Calculated properties

| Crystal | Space group | System | Theory | Typical distance from Ta to the nearest Ta [Å] | Typical distance from Ta to the nearest Ir [Å] | Typical distance from Ir to the nearest Ir [Å] |
|---|---|---|---|---|---|---|
| iridium (Ir) | Fm-3m, #225 | randomly distributed substitutional Ta on Ir sites, N_defects/N_sites = 2.9/100 | PBEsol | 4.52 | 2.69 | 2.69 |